Calculated properties

We ran binary-encounter-Bethe (BEB) theory on Hartree-Fock orbitals with an ωB97M-V threshold on gaseous CI (name: iodomethylidyne radical) (remark: this method missed its lab check) and found that its peak electron-impact TICS is 6.96 Å².